Computed values

| formula | symmetry | system | functional | remark | mean atomic volume [Å^3/atom] |
|---|---|---|---|---|---|
| RuV2CoO6 | #146 | - | DFT-PBEsol | doubtful | 9 |
| Ni3Hf2Si4 | #64 | +1% biaxial strain in the (001) plane | optB88-vdW | - | 14 |